| Crystal | Space group | Functional | Result |
|---|---|---|---|
| Sc2Co5NiB4 | Cmmm | r2SCAN | average nearest-neighbor distance around Ni (CN = 4) 2.050 Å |
| monoclinic Ni2CoSi3P6 | C2 | r2SCAN | average nearest-neighbor distance around Ni (CN = 4) 2.186 Å; average nearest-neighbor distance around Co (CN = 4) 2.154 Å |